Relaxed structures from a DFT study of SiH3SiHSiH3 adsorbed on Si-terminated C54-TiSi2(111) precovered with 3.9 (Cp) per nm²

They can include metastable forms and reference structures, such as a clean host or a free molecule. Learned potentials proposed many of the starting structures, and made any amorphous part.

A slab (C35H42Si67Ti32), relaxed in rev-vdW-DF2 with the first 40 atoms held:
176
Lattice="13.9682 0 0 -5.9337 13.0041 0 0 0 25" pbc="T T F"
Si 10.981 0.555 6
Si 1.509 2.181 6
Si 6.006 3.806 6
Si 10.502 5.432 6
Si 1.03 7.057 6
Si 5.526 8.683 6
Si -3.946 10.308 6
Si 0.551 11.934 6
Si 8.08 1.548 6.934
Si -1.392 3.174 6.934
Si 3.104 4.799 6.934
Si 7.601 6.425 6.934
Si -1.871 8.05 6.934
Si 2.625 9.676 6.934
Si 7.122 11.301 6.934
Si -2.35 12.927 6.934
Ti 13.449 0.798 7.256
Ti 3.977 2.423 7.256
Ti 8.473 4.049 7.256
Ti -0.999 5.674 7.256
Ti 3.498 7.3 7.256
Ti 7.994 8.925 7.256
Ti -1.478 10.551 7.256
Ti 3.019 12.176 7.256
Ti 6.051 0.165 8.19
Ti 10.548 1.791 8.19
Ti 1.076 3.416 8.19
Ti 5.572 5.042 8.19
Ti 10.068 6.667 8.19
Ti 0.597 8.293 8.19
Ti 5.093 9.918 8.19
Ti -4.379 11.544 8.19
Si 1.948 1.04 8.512
Si 6.445 2.666 8.512
Si 10.941 4.291 8.512
Si 1.469 5.917 8.512
Si 5.965 7.542 8.512
Si -3.506 9.168 8.512
Si 0.99 10.793 8.512
Si 5.486 12.419 8.512
Si 8.471 0.49 9.435
Si -0.969 2.127 9.431
Si 3.508 3.708 9.442
Si -1.442 6.946 9.439
Si 3.03 8.58 9.447
Si 7.497 10.23 9.425
Si -1.869 11.882 9.423
Si 7.999 5.373 9.451
Si 7.828 12.761 9.621
Si 4.363 1.323 9.736
Si -0.61 4.555 9.721
Si 3.873 6.162 9.725
Si -1.076 9.403 9.731
Si 3.365 11.04 9.715
Si 8.836 2.949 9.766
Si 8.371 7.841 9.812
Si 10.854 0.662 10.47
Si -3.649 10.437 10.497
Si 1.449 2.266 10.603
Si 5.952 3.914 10.597
Si 10.43 5.524 10.579
Si 0.963 7.147 10.603
Si 5.486 8.79 10.614
Si 0.517 12.046 10.604
Ti 11.309 3.133 11.132
Ti -3.085 7.978 11.116
Ti 1.357 9.649 11.127
Ti 5.793 11.303 11.144
Ti 6.79 1.526 11.164
Ti 1.841 4.741 11.15
Ti 6.331 6.384 11.167
Ti -3.526 12.918 11.169
Si 8.432 11.423 11.661
Ti 3.839 2.452 11.944
Ti -1.126 5.7 11.897
Ti 3.332 7.302 11.918
Ti -1.446 10.587 11.943
Ti 3.009 12.222 11.946
Ti 13.465 0.776 11.954
Ti 8.327 4.171 12.011
Si 9.116 1.827 12.212
Si -0.179 3.334 12.172
Si 4.328 4.936 12.18
Si 8.819 6.66 12.178
Ti 7.858 9.025 12.217
Si 3.817 9.748 12.175
Si 4.86 0.106 12.254
Si -0.58 8.161 12.258
Si 11.109 0.794 12.781
Si -3.758 9.954 12.866
Si 10.603 5.143 13.064
Si 6.066 3.516 13.196
Si 1.131 6.652 13.19
Si 5.521 8.188 13.17
Si 0.763 11.698 13.153
Si 1.532 1.936 13.254
Si 6.851 11.481 13.532
H 2.816 11.974 13.729
H 7.751 12.8 13.747
H -1.349 10.178 13.905
H 8.175 8.477 14.037
Si 4.48 11.628 14.06
H 8.483 4.129 14.251
C -2.425 10.125 14.315
H 4.358 6.579 14.524
C 9.514 4.432 14.593
H 0.097 5.067 14.733
H 2.767 4.534 14.807
H -2.387 7.887 14.786
H 4.307 10.362 14.847
H 3.77 2.175 14.914
C 5.089 7.322 14.91
Si 7.681 9.761 14.861
H -2.672 12.279 14.92
H 10.387 2.382 15.016
H -0.937 3.033 14.995
C 0.883 5.808 14.969
C 5.655 3.438 15.149
H 6.943 6.008 15.06
C 0.644 11.726 15.118
H 4.664 12.717 15.102
C 1.127 2.091 15.244
H 5.186 4.44 15.207
H 9.14 6.612 15.188
C -2.507 8.902 15.164
C -2.656 11.244 15.249
C 10.281 3.42 15.329
H -0.371 12.134 15.264
C -0.337 2.224 15.409
C 2.175 5.222 15.409
C 9.617 5.662 15.419
C 4.698 2.343 15.461
H 1.706 2.983 15.529
H 0.2 9.508 15.502
H 7.787 0.602 15.558
C 6.245 6.668 15.571
H 8.884 10.155 15.636
C 0.814 10.377 15.73
H 6.593 9.355 15.779
C 1.688 12.552 15.772
H 3.527 8.667 15.856
C 1.463 0.872 16.005
C 4.453 8.114 15.988
C 13.165 1.163 16.132
C 0.502 6.718 16.075
H -0.424 7.29 16.107
H 2.476 0.54 16.198
C 6.718 3.287 16.174
H 7.559 3.965 16.305
H 12.124 0.968 16.391
C 10.845 4.012 16.432
C -2.751 9.296 16.449
C 0.315 0.318 16.5
C 5.169 1.629 16.522
C 10.442 5.391 16.484
C -2.835 10.741 16.504
C 2.511 5.75 16.62
C 1.827 10.432 16.638
C 2.374 11.777 16.662
C 6.27 7.038 16.884
H 4.699 0.76 16.982
C 6.413 2.226 16.972
C 1.471 6.673 17.035
H 11.519 3.53 17.139
C 5.153 7.928 17.145
H 8.281 12.414 17.099
H 3.421 5.535 17.179
H 10.763 6.109 17.238
H -2.878 8.633 17.305
H 2.168 9.606 17.261
H 3.204 12.103 17.288
H -3.041 11.319 17.405
H 7.012 6.726 17.619
H 6.998 1.877 17.823
H 1.47 7.23 17.971
H 4.918 8.368 18.114

A slab (C35H42Si67Ti32), relaxed in rev-vdW-DF2 with the first 40 atoms held:
176
Lattice="13.9682 0 0 -5.9337 13.0041 0 0 0 25" pbc="T T F"
Si 10.981 0.555 6
Si 1.509 2.181 6
Si 6.006 3.806 6
Si 10.502 5.432 6
Si 1.03 7.057 6
Si 5.526 8.683 6
Si -3.946 10.308 6
Si 0.551 11.934 6
Si 8.08 1.548 6.934
Si -1.392 3.174 6.934
Si 3.104 4.799 6.934
Si 7.601 6.425 6.934
Si -1.871 8.05 6.934
Si 2.625 9.676 6.934
Si 7.122 11.301 6.934
Si -2.35 12.927 6.934
Ti 13.449 0.798 7.256
Ti 3.977 2.423 7.256
Ti 8.473 4.049 7.256
Ti -0.999 5.674 7.256
Ti 3.498 7.3 7.256
Ti 7.994 8.925 7.256
Ti -1.478 10.551 7.256
Ti 3.019 12.176 7.256
Ti 6.051 0.165 8.19
Ti 10.548 1.791 8.19
Ti 1.076 3.416 8.19
Ti 5.572 5.042 8.19
Ti 10.068 6.667 8.19
Ti 0.597 8.293 8.19
Ti 5.093 9.918 8.19
Ti -4.379 11.544 8.19
Si 1.948 1.04 8.512
Si 6.445 2.666 8.512
Si 10.941 4.291 8.512
Si 1.469 5.917 8.512
Si 5.965 7.542 8.512
Si -3.506 9.168 8.512
Si 0.99 10.793 8.512
Si 5.486 12.419 8.512
Si 8.482 0.469 9.43
Si 12.994 2.129 9.448
Si 3.503 3.721 9.44
Si 8.014 5.364 9.441
Si -1.461 6.964 9.434
Si 3.033 8.595 9.442
Si 7.509 10.224 9.4
Si -1.877 11.888 9.412
Si 7.827 12.758 9.622
Si 4.358 1.33 9.749
Si 8.833 2.926 9.731
Si 3.873 6.168 9.695
Si -1.074 9.421 9.72
Si 3.372 11.049 9.737
Si -0.615 4.572 9.782
Si 8.369 7.836 9.813
Si 10.859 0.662 10.486
Si 0.982 7.164 10.526
Si -3.672 10.441 10.483
Si 1.482 2.28 10.63
Si 5.929 3.916 10.564
Si 10.425 5.525 10.614
Si 5.488 8.782 10.617
Si 0.545 12.028 10.625
Ti 6.799 1.523 11.091
Ti 6.341 6.383 11.128
Ti -3.127 7.993 11.103
Ti 5.822 11.289 11.058
Ti -3.527 12.905 11.148
Ti 11.305 3.136 11.173
Ti 1.832 4.785 11.157
Ti 1.364 9.612 11.177
Si 8.432 11.419 11.687
Ti 8.278 4.156 11.871
Ti 3.379 7.354 11.851
Ti -1.483 10.589 11.944
Ti 13.443 0.752 11.954
Ti 3.876 2.449 12.04
Ti 2.977 12.224 12.002
Si 4.272 5.001 12.126
Ti -1.13 5.632 12.115
Si -0.69 8.175 12.126
Si 4.902 0.064 12.224
Si 9.098 1.854 12.247
Ti 7.839 9.009 12.225
Si 3.876 9.784 12.207
Si -0.073 3.255 12.268
Si 8.866 6.596 12.264
Si 11.081 0.73 12.8
Si -3.802 9.991 12.859
Si 6.064 3.578 13.041
Si 1.139 6.818 12.997
Si 10.466 4.948 13.192
Si 5.54 8.114 13.192
Si 0.738 11.556 13.227
Si 1.624 1.681 13.27
Si 6.699 11.448 13.481
H 7.652 12.729 13.683
H 2.759 11.987 13.793
H -1.416 10.076 13.901
H 4.132 2.105 14.13
H 8.189 8.534 14.075
Si 4.394 11.682 14.227
C -2.483 10.083 14.33
C 5.059 2.654 14.487
H 4.741 6.322 14.505
H 6.603 1.003 14.584
H -1.511 6.195 14.649
H 8.69 4.173 14.742
C -0.503 5.79 14.744
H -2.687 7.837 14.666
H -4.409 12.9 14.814
C 5.301 7.176 14.934
Si 7.604 9.797 14.857
H 4.238 10.342 14.894
H -0.875 3.626 14.983
C 9.74 4.411 14.997
C -0.178 4.459 15.012
C 0.703 6.595 14.976
C 1.468 0.955 15.142
C 6.126 1.833 15.094
C -2.697 8.831 15.107
H -2.472 12.207 15.087
H 7.283 6.089 15.167
C 0.62 11.463 15.234
H 10.511 2.289 15.292
H 0.656 7.632 15.316
C -2.625 11.16 15.324
H 13.166 1.082 15.413
H 3.987 4.436 15.377
H -0.318 12.02 15.399
H 4.491 12.682 15.359
C 4.772 3.696 15.489
C 1.18 4.395 15.45
C 1.697 5.674 15.478
H -0.25 9.366 15.461
C 6.51 6.69 15.639
H 8.763 10.315 15.631
C 10.478 3.316 15.657
H 1.716 3.493 15.735
H 9.504 6.567 15.714
C 0.538 10.064 15.733
H 2.693 5.976 15.798
H 3.553 8.348 15.817
H 6.523 9.37 15.776
H 8.033 0.061 15.922
C 0.184 1.196 15.861
C 9.943 5.585 15.881
H 3.581 1.147 16.033
C 4.512 7.861 15.991
C 1.759 12.035 15.995
C 2.505 1.242 16.173
C 6.472 2.396 16.298
C -2.96 9.171 16.404
C 5.629 3.535 16.546
C -2.898 10.61 16.543
C 1.531 9.847 16.639
C 11.091 3.812 16.774
C 2.293 11.071 16.799
H 7.279 2.061 16.95
C 10.771 5.217 16.906
C 6.424 7.038 16.956
C 0.453 1.569 17.142
C 5.186 7.763 17.174
H -3.195 8.473 17.208
H 1.71 8.92 17.185
C 1.892 1.595 17.337
H 5.685 4.181 17.419
H 11.738 3.256 17.451
H -3.063 11.166 17.466
H 3.152 11.193 17.459
H 11.146 5.869 17.695
H 7.162 6.806 17.725
H -0.284 1.812 17.907
H 4.863 8.176 18.13
H 2.396 1.865 18.264

A slab (C35H42Si67Ti32), relaxed in rev-vdW-DF2 with the first 40 atoms held:
176
Lattice="13.9682 0 0 -5.9337 13.0041 0 0 0 25" pbc="T T F"
Si 10.981 0.555 6
Si 1.509 2.181 6
Si 6.006 3.806 6
Si 10.502 5.432 6
Si 1.03 7.057 6
Si 5.526 8.683 6
Si -3.946 10.308 6
Si 0.551 11.934 6
Si 8.08 1.548 6.934
Si -1.392 3.174 6.934
Si 3.104 4.799 6.934
Si 7.601 6.425 6.934
Si -1.871 8.05 6.934
Si 2.625 9.676 6.934
Si 7.122 11.301 6.934
Si -2.35 12.927 6.934
Ti 13.449 0.798 7.256
Ti 3.977 2.423 7.256
Ti 8.473 4.049 7.256
Ti -0.999 5.674 7.256
Ti 3.498 7.3 7.256
Ti 7.994 8.925 7.256
Ti -1.478 10.551 7.256
Ti 3.019 12.176 7.256
Ti 6.051 0.165 8.19
Ti 10.548 1.791 8.19
Ti 1.076 3.416 8.19
Ti 5.572 5.042 8.19
Ti 10.068 6.667 8.19
Ti 0.597 8.293 8.19
Ti 5.093 9.918 8.19
Ti -4.379 11.544 8.19
Si 1.948 1.04 8.512
Si 6.445 2.666 8.512
Si 10.941 4.291 8.512
Si 1.469 5.917 8.512
Si 5.965 7.542 8.512
Si -3.506 9.168 8.512
Si 0.99 10.793 8.512
Si 5.486 12.419 8.512
Si 8.476 0.47 9.436
Si 12.992 2.12 9.445
Si 3.515 3.702 9.445
Si 8.005 5.364 9.442
Si -1.456 6.942 9.439
Si 3.031 8.576 9.444
Si 7.516 10.223 9.414
Si -1.872 11.866 9.427
Si 7.819 12.743 9.638
Si 4.362 1.303 9.727
Si 8.83 2.933 9.743
Si -0.612 4.554 9.728
Si 3.868 6.157 9.721
Si -1.075 9.401 9.727
Si 3.373 11.042 9.74
Si 8.37 7.834 9.808
Si 10.84 0.659 10.498
Si -3.684 10.445 10.493
Si 1.458 2.264 10.591
Si 5.92 3.931 10.589
Si 10.4 5.527 10.596
Si 0.96 7.134 10.598
Si 5.486 8.788 10.621
Si 0.531 12.042 10.641
Ti 6.784 1.541 11.085
Ti 6.344 6.395 11.14
Ti -3.097 7.988 11.113
Ti 1.369 9.63 11.131
Ti 5.835 11.293 11.081
Ti 11.287 3.141 11.157
Ti 1.855 4.737 11.154
Ti -3.504 12.922 11.187
Si 8.451 11.444 11.737
Ti 3.892 2.455 11.914
Ti 8.291 4.172 11.91
Ti -1.164 5.698 11.906
Ti 3.347 7.325 11.895
Ti -1.471 10.572 11.94
Ti 13.455 0.783 11.985
Ti 2.979 12.223 12.007
Si 9.093 1.849 12.246
Si -0.19 3.345 12.165
Si 4.322 4.959 12.225
Si -0.595 8.152 12.237
Ti 7.841 9.025 12.193
Si 3.867 9.778 12.219
Si 4.929 0.075 12.294
Si 8.846 6.628 12.257
Si 11.081 0.719 12.814
Si -3.799 9.953 12.859
Si 1.597 1.979 13.183
Si 6.089 3.51 13.155
Si 10.574 5.117 13.177
Si 1.147 6.686 13.16
Si 5.548 8.136 13.185
Si 0.75 11.457 13.221
Si 6.722 11.579 13.532
H 2.702 12.002 13.799
H 7.713 12.842 13.765
H -1.428 10.123 13.901
H 8.163 8.57 14.032
C -2.502 10.087 14.316
Si 4.36 11.72 14.255
H 0.74 4.774 14.411
H 6.939 0.933 14.554
H 4.902 6.336 14.555
H 8.869 4.197 14.723
H -2.507 7.84 14.717
H 4.596 2.269 14.786
Si 7.605 9.842 14.831
C 5.593 2.712 14.937
C 0.984 5.744 14.885
C 5.443 7.22 14.945
H 4.257 10.36 14.888
C 9.899 4.532 14.959
H -2.694 12.227 14.994
H -0.618 3.153 15.125
H 7.479 6.227 15.059
C -2.603 8.842 15.129
H 0.057 8.906 15.095
C 6.741 1.816 15.155
C 1.505 2.323 15.18
H 10.898 2.498 15.172
C 0.629 11.132 15.175
H 2.089 3.245 15.31
C -2.684 11.183 15.287
H 3.177 5.363 15.351
H -0.376 11.548 15.388
H 4.378 12.701 15.407
C 0.061 2.379 15.478
H -1.127 6.289 15.542
C 0.691 9.679 15.522
C 10.746 3.496 15.586
C 6.716 6.801 15.578
H 8.789 10.25 15.633
C 2.2 5.655 15.728
H 9.469 6.638 15.745
H 6.479 9.464 15.718
C -0.085 6.161 15.822
C 1.984 1.132 15.905
C 9.978 5.688 15.889
H 3.693 8.291 15.923
H 3.034 0.869 16.006
C 5.742 3.771 15.95
C 4.687 7.87 16.045
C 7.529 2.351 16.142
H 5.038 4.582 16.118
C 1.645 11.742 16.076
C -0.281 1.276 16.209
H 1.834 12.806 16.158
C -2.81 9.2 16.429
C 0.912 0.504 16.479
H 12.68 1.006 16.533
H 8.49 1.965 16.482
C 1.619 9.492 16.5
C -2.847 10.644 16.53
C 6.91 3.554 16.635
C 11.289 4.003 16.731
C 2.213 10.767 16.84
C 10.813 5.358 16.918
C 6.687 7.142 16.899
C 1.871 5.979 17.009
H 1.851 8.539 16.969
C 0.452 6.293 17.067
H -4.994 12.585 17.057
C 5.428 7.804 17.188
H -2.931 8.511 17.264
H 11.99 3.494 17.392
H 7.324 4.198 17.41
H -3 11.2 17.454
H 7.476 6.943 17.626
H 2.985 10.919 17.595
H 11.099 6.007 17.746
H 2.557 6.01 17.855
H -0.085 6.588 17.968
H 5.139 8.201 18.161

A slab (C35H42Si67Ti32), relaxed in rev-vdW-DF2 with the first 40 atoms held:
176
Lattice="13.9682 0 0 -5.9337 13.0041 0 0 0 25" pbc="T T F"
Si 10.981 0.555 6
Si 1.509 2.181 6
Si 6.006 3.806 6
Si 10.502 5.432 6
Si 1.03 7.057 6
Si 5.526 8.683 6
Si -3.946 10.308 6
Si 0.551 11.934 6
Si 8.08 1.548 6.934
Si -1.392 3.174 6.934
Si 3.104 4.799 6.934
Si 7.601 6.425 6.934
Si -1.871 8.05 6.934
Si 2.625 9.676 6.934
Si 7.122 11.301 6.934
Si -2.35 12.927 6.934
Ti 13.449 0.798 7.256
Ti 3.977 2.423 7.256
Ti 8.473 4.049 7.256
Ti -0.999 5.674 7.256
Ti 3.498 7.3 7.256
Ti 7.994 8.925 7.256
Ti -1.478 10.551 7.256
Ti 3.019 12.176 7.256
Ti 6.051 0.165 8.19
Ti 10.548 1.791 8.19
Ti 1.076 3.416 8.19
Ti 5.572 5.042 8.19
Ti 10.068 6.667 8.19
Ti 0.597 8.293 8.19
Ti 5.093 9.918 8.19
Ti -4.379 11.544 8.19
Si 1.948 1.04 8.512
Si 6.445 2.666 8.512
Si 10.941 4.291 8.512
Si 1.469 5.917 8.512
Si 5.965 7.542 8.512
Si -3.506 9.168 8.512
Si 0.99 10.793 8.512
Si 5.486 12.419 8.512
Si 12.981 2.093 9.434
Si 3.514 3.726 9.423
Si -1.443 6.963 9.436
Si 3.06 8.588 9.445
Si -1.921 11.832 9.445
Si 8.467 0.482 9.487
Si 8.029 5.362 9.455
Si 7.543 10.233 9.452
Si 4.356 1.301 9.744
Si 8.856 2.916 9.736
Si -0.623 4.556 9.749
Si 3.875 6.186 9.732
Si 8.368 7.822 9.742
Si -1.094 9.409 9.728
Si 3.388 11.045 9.721
Si 7.888 12.676 9.716
Si 10.898 0.661 10.57
Si 1.492 2.284 10.599
Si 5.975 3.884 10.576
Si 10.486 5.536 10.559
Si 0.973 7.176 10.591
Si 5.489 8.8 10.585
Si -3.995 10.391 10.581
Si 0.526 12.07 10.57
Ti 11.356 3.129 11.15
Ti 1.835 4.774 11.09
Ti -3.092 7.997 11.143
Ti 1.364 9.652 11.076
Ti -3.624 12.879 11.097
Ti 6.34 6.369 11.15
Ti 5.864 11.288 11.159
Ti 6.824 1.557 11.422
Ti 13.327 0.844 11.897
Ti 8.451 4.115 11.922
Ti -1.578 10.526 11.911
Ti 2.91 12.228 11.904
Ti 3.925 2.429 12.012
Ti -1.083 5.682 12.048
Ti 3.412 7.365 11.984
Ti 7.904 8.992 12.03
Si 4.262 4.977 12.143
Si 8.81 6.631 12.111
Si -1.211 12.96 12.11
Si 9.364 1.705 12.222
Si -0.073 3.288 12.203
Si 3.817 9.898 12.189
Si 8.342 11.518 12.158
Si -0.574 8.193 12.294
Si 10.562 5.143 13.017
Si 5.586 8.401 13.049
Si 1.693 1.806 13.126
Si 6.172 3.932 13.088
Si 1.183 6.662 13.077
Si -3.848 10.024 13.052
Si 0.653 11.419 13.061
Si 11.102 0.25 13.159
H 6.914 1.257 13.368
H 3.651 2.093 13.793
Si 5.418 1.527 13.967
H 8.575 3.779 13.978
H 3.786 6.795 14.133
H 8.062 8.676 14.16
H -0.866 4.414 14.45
C 9.445 4.338 14.455
C 4.573 7.487 14.547
C 9.025 9.181 14.483
H 5.181 0.205 14.643
H 10.837 2.596 14.731
H 6.354 6.085 14.655
H 1.274 9.813 14.7
H 0.418 0.502 14.77
H 1.739 4.958 14.833
C -0.467 5.349 14.846
H 10.392 7.403 14.76
C 1.319 1.116 14.931
C 0.952 5.721 14.882
C 0.728 10.743 14.946
C 5.77 6.859 15.145
H -1.367 9.874 15.115
H -3.044 12.485 15.096
C 10.924 0.12 15.152
C 10.32 3.42 15.207
C 10.003 8.326 15.176
H 4.365 10.936 15.186
H 8.155 11.158 15.169
H 9.945 0.612 15.286
H 8.311 6.145 15.25
Si 6.226 3.211 15.377
H 3.225 9.071 15.45
C 8.836 10.339 15.379
C 2.489 0.413 15.49
C 8.972 5.309 15.462
C -0.619 10.558 15.514
C -1.171 6.267 15.614
C 4.109 8.446 15.555
C 5.037 11.702 15.56
H 0.331 3.022 15.713
C 1.137 2.298 15.806
H 7.598 2.77 15.809
H -2.244 6.245 15.789
C 1.029 6.853 15.789
H 2.42 12.044 15.752
C 12.035 0.747 15.912
H 12.301 1.799 15.878
C 1.393 11.704 15.853
H 1.952 7.349 16.08
C -0.254 7.199 16.179
C 6.017 7.463 16.354
C -3.605 8.937 16.351
C 6.072 11.523 16.43
C 2.975 1.144 16.539
C 10.394 3.844 16.506
C -4.326 10.177 16.476
C 4.971 8.414 16.622
C -0.749 11.377 16.602
C 6.733 12.793 16.646
C 2.134 2.307 16.737
C 9.557 5.009 16.663
H 3.911 4.949 16.805
H -0.512 8.048 16.809
C 0.496 12.086 16.812
H 6.382 10.58 16.872
H 6.871 7.267 17.002
H 3.858 0.904 17.13
H -2.862 8.571 17.058
Si 5.112 4.16 17.207
H -1.644 11.484 17.215
H 11.002 3.395 17.291
H -4.219 10.891 17.292
H 7.607 12.952 17.28
H 2.267 3.058 17.514
H 4.889 9.026 17.518
H 9.436 5.575 17.587
H 0.682 12.812 17.605
H 6.086 5.028 17.93
H 4.7 3.078 18.154

A slab (C35H35Si64Ti32), relaxed in rev-vdW-DF2 with the first 40 atoms held:
166
Lattice="13.9682 0 0 -5.9337 13.0041 0 0 0 25" pbc="T T F"
Si 10.981 0.555 6
Si 1.509 2.181 6
Si 6.006 3.806 6
Si 10.502 5.432 6
Si 1.03 7.057 6
Si 5.526 8.683 6
Si -3.946 10.308 6
Si 0.551 11.934 6
Si 8.08 1.548 6.934
Si -1.392 3.174 6.934
Si 3.104 4.799 6.934
Si 7.601 6.425 6.934
Si -1.871 8.05 6.934
Si 2.625 9.676 6.934
Si 7.122 11.301 6.934
Si -2.35 12.927 6.934
Ti 13.449 0.798 7.256
Ti 3.977 2.423 7.256
Ti 8.473 4.049 7.256
Ti -0.999 5.674 7.256
Ti 3.498 7.3 7.256
Ti 7.994 8.925 7.256
Ti -1.478 10.551 7.256
Ti 3.019 12.176 7.256
Ti 6.051 0.165 8.19
Ti 10.548 1.791 8.19
Ti 1.076 3.416 8.19
Ti 5.572 5.042 8.19
Ti 10.068 6.667 8.19
Ti 0.597 8.293 8.19
Ti 5.093 9.918 8.19
Ti -4.379 11.544 8.19
Si 1.948 1.04 8.512
Si 6.445 2.666 8.512
Si 10.941 4.291 8.512
Si 1.469 5.917 8.512
Si 5.965 7.542 8.512
Si -3.506 9.168 8.512
Si 0.99 10.793 8.512
Si 5.486 12.419 8.512
Si 13.014 2.079 9.449
Si -1.437 6.966 9.45
Si 7.523 10.203 9.441
Si -1.94 11.849 9.436
Si 8.494 0.459 9.46
Si 3.516 3.71 9.458
Si 8.016 5.345 9.461
Si 3.044 8.602 9.463
Si 4.344 1.301 9.726
Si 8.829 2.932 9.749
Si 3.89 6.159 9.733
Si 8.362 7.797 9.713
Si -1.127 9.428 9.7
Si 7.891 12.66 9.716
Si -0.615 4.554 9.776
Si 3.394 11.057 9.755
Si 10.954 0.642 10.537
Si 1.006 7.178 10.524
Si 1.447 2.31 10.603
Si 5.938 3.926 10.617
Si 10.474 5.533 10.587
Si 5.455 8.791 10.571
Si -4.01 10.439 10.565
Si 0.476 12.036 10.554
Ti 11.355 3.124 11.139
Ti -3.151 8.028 11.073
Ti -3.606 12.91 11.131
Ti 6.809 1.502 11.154
Ti 1.869 4.808 11.187
Ti 6.352 6.423 11.17
Ti 1.369 9.649 11.205
Ti 5.879 11.259 11.152
Ti 13.41 0.873 11.865
Ti 3.827 2.488 11.911
Ti 3.459 7.363 11.886
Ti 7.936 8.996 11.894
Ti -1.563 10.612 11.911
Ti 8.335 4.105 12.033
Ti 2.939 12.216 11.997
Si 9.244 1.753 12.13
Ti -1.083 5.684 12.089
Si -0.698 8.225 12.094
Si 4.768 0.133 12.204
Si 8.848 6.628 12.174
Si 3.859 9.847 12.233
Si 8.338 11.524 12.234
Si -0.081 3.317 12.281
Si 4.364 4.966 12.291
Si 11.132 0.4 12.885
Si -3.861 10.009 12.948
Si 10.549 5.013 13.046
Si 1.162 6.915 12.988
Si 0.598 11.66 12.999
Si 5.663 8.405 13.089
Si 1.628 1.771 13.215
Si 6.071 3.414 13.181
H -1.378 10.092 13.868
H 8.436 3.889 14.205
C -2.428 10.14 14.328
C 9.471 4.23 14.525
H 8.583 0.293 14.585
H -1.494 6.305 14.693
H -2.706 7.907 14.725
H -4.324 12.916 14.661
H 5.157 1.857 14.815
C -0.48 5.924 14.808
H 6.178 10.912 14.837
C 2.312 12.284 14.795
H 10.496 2.234 14.901
C 1.424 0.943 15.024
C 5.724 2.774 15.048
C 0.718 6.756 14.977
C 0.905 11.892 14.995
H -2.341 12.283 15.04
H 13.117 0.807 15.129
H -0.805 3.756 15.091
C -0.128 4.606 15.095
C 5.712 8.676 15.064
C -2.672 8.912 15.139
C 3.109 11.187 15.104
H 4.194 11.171 15.075
H 8.915 6.336 15.165
C 6.473 9.942 15.232
C 10.283 3.242 15.255
H 0.644 7.801 15.294
H 4.645 8.683 15.325
C -2.527 11.245 15.297
H 0.151 12.612 15.327
H 4 4.216 15.392
C 9.473 5.431 15.391
C 1.248 4.572 15.485
C 1.748 5.86 15.465
C 2.266 10.118 15.547
C 0.952 10.542 15.523
C 0.078 1.047 15.646
H 7.706 1.849 15.706
C 4.963 3.847 15.733
H 2.767 6.164 15.705
C 6.538 7.656 15.737
H 1.796 3.675 15.76
H 6.269 6.605 15.817
H 0.072 9.972 15.822
C 6.93 2.588 15.885
H 2.608 9.131 15.855
C 7.646 9.664 15.877
H 3.438 1.369 16.03
C 2.353 1.331 16.116
H 8.433 10.383 16.101
C 7.675 8.257 16.205
C 10.759 3.827 16.4
C -2.91 9.293 16.43
C 10.267 5.177 16.483
C -2.816 10.732 16.531
H 8.482 7.764 16.745
C 5.689 4.28 16.806
C 0.216 1.463 16.936
C 6.909 3.502 16.899
H 11.434 3.362 17.117
C 1.629 1.635 17.229
H 10.505 5.883 17.279
H -3.152 8.623 17.255
H -2.959 11.314 17.441
H 5.405 5.079 17.491
H -0.593 1.63 17.647
H 7.685 3.637 17.651
H 2.036 1.972 18.183
